| Compound | Symmetry | System | Theory | Result |
|---|---|---|---|---|
| Hf2FeCu(110) surface | Fm-3m | film 4.5 angstroms in thickness | r²SCAN | workfunction 3.95 eV |
| Al4NP3 | R3m | Si substituting for P (site 3 of 3), 1 in 12 | r2SCAN+rVV10 | ΔE_sub 2.79 eV |